{"compound": "silicon", "space_group": "Fd-3m", "system": "Cr_Si at a 60-degree perfect dislocation, Burgers vector 1/2⟨110⟩, line along ⟨110⟩, glide plane (111), core structure: glide set, with a 5/7 ring and its core atoms paired along the line, one defect per 15.4 Å of line", "method": "HSE06 on r²SCAN geometries", "remark": "not checked against measurements", "most stable charge state (at the core, Fermi level at mid-gap) [e]": 0.00, "most stable charge state (in the bulk, Fermi level at mid-gap) [e]": 0.00, "transition level above the bulk valence band (0/-1, in the bulk) [eV]": 0.88}
{"compound": "rhombohedral lanthanum aluminate", "system": "aluminum-site magnesium, spin magnetic moments of 2 and 1 μB in charge states +1 and 0, respectively", "method": "HISS", "remark": "this method missed its lab check", "transition level above valence band (+1/0) [eV]": 0.57, "transition level below conduction band (+1/0) [eV]": 5.59}
{"compound": "amorphous In-Ga-Zn oxide (In:Ga:Zn = 3:2:1)", "system": "Zn atom (bonded to 4 O; 3.64 Å from the defect) at an O vacancy (charge 0; the missing O was bonded to 1 In, 1 Ga and 1 Zn; nearest metals In at 1.8 Å, Ga at 2.5 Å, Zn at 2.6 Å, Zn at 2.7 Å and In at 3.3 Å)", "method": "LAK on r²SCAN geometries", "remark": "such values missed their lab check; a learned potential made the glass; it may ionize in a larger cell; the sign means little, as η is near 1", "quadrupole coupling C_Q of ⁶⁷Zn [MHz]": 18.7}
{"compound": "amorphous InGaZnO4 (cooled at 3 K/ps)", "system": "O atom (bonded to 1 In, 1 Ga and 2 Zn; 2.86 Å from the defect) at an O vacancy (charge +2; the missing O was bonded to 3 Ga; nearest metals Ga at 1.6 Å, Ga at 2.1 Å, Ga at 2.7 Å, Ga at 2.7 Å and In at 3.2 Å)", "method": "LAK on r²SCAN geometries", "remark": "such values missed their lab check; a learned potential made the glass; includes a lasting rearrangement of the glass", "quadrupole coupling C_Q of ¹⁷O [MHz]": -2.46}